1. NaCl-type AgI: r²SCAN relative energy of the zinc-blende form -37 meV per atom
2. rock-salt MgSe (Fm-3m): r2SCAN+rVV10 relative energy of the zinc-blende form 24 meV per atom
3. MgPo (Fm-3m): r²SCAN relative energy of the zinc-blende form -72 meV per atom
4. PdH (Fm3̄m, #225): r²SCAN relative energy of the zinc-blende form -51 meV per atom